Compound, Case, Method, a [Å], Length of lattice vector b [Å], Cell parameter along the c axis [Å], Mean shortest interatomic distance from the doping site [Å], per-atom volume change ΔV/V_0 [%]
weberite Sr2Sb2O7, "F substitutional on O (site 2 of 3), sublattice concentration 1/28", DFT (r2SCAN), 7.503, 10.48, 7.749, 2.349, 1.490